DFT results

crystal	space group	method	remark	theoretical E_gap with SO coupling [eV]
Pd2Pt3	I4/mmm	r2SCAN meta-GGA	-	0.00
tetragonal Ni₃Pt	I4/mmm	r2SCAN meta-GGA	-	0.00
ThMo2Si2C	P4/mmm	r2SCAN meta-GGA	-	0.00
cubic Ba₄O₁₂Pa₃Sr	Im3̄m	r2SCAN meta-GGA	-	0.00
tetragonal Hf₃P	P4₂/n	r2SCAN meta-GGA	-	0.00
Yb2Pd6In13	C2/m	r2SCAN meta-GGA	-	0.00
cubic Co₂PtSe₄	Fd3̄m	HSE06 hybrid DFT	-	0.00
tetragonal Ga₄Ir₅Nb	P4/mmm	r2SCAN meta-GGA	-	0.00
YRuRhSn	F-43m	HSE06 hybrid DFT	-	0.00
ScZrNi2Sb2	I-42d	HSE06 hybrid DFT	-	0.00
K4Pa3USe8	R-3m	r²SCAN+rVV10	-	0.00
hexagonal Ir₂NaO₉Rb₃	P6₃/mmc	r2SCAN meta-GGA	-	0.00
monoclinic ordered RhSn₀.₅Ge₀.₅	P2₁/c	r2SCAN meta-GGA	-	0.00
tetragonal Ca₄InSb	P4/mmm	r2SCAN meta-GGA	-	0.00
orthorhombic Al₂Cu₃Pt₃	Pmmm	r2SCAN meta-GGA	-	0.00
rhombohedral IrNa₄Rh₃S₈	R3̄m	HSE06 hybrid DFT	-	1.83
orthorhombic HoIrSi	Pnma	r2SCAN meta-GGA	4f levels left out	0.00
Pt2SnBi2	P21/m	HSE06 hybrid DFT	-	0.00
tetragonal AuMg₂Pt₉	P4/mmm	r2SCAN meta-GGA	-	0.00
tetragonal Pd₃RhSn₄Sr₂	P4̄m2	r2SCAN meta-GGA	-	0.00
alpha-Co₃Sn₂	-	r2SCAN meta-GGA	-	0.00
Mn5Pd6Sn	P2/m	r2SCAN meta-GGA	-	0.00
monoclinic Au₄GaSbSn₂	P2/m	HSE06 hybrid DFT	-	0.00
triclinic Bi₄Fe₃MnO₁₂	P1	HSE06 hybrid DFT	-	2.63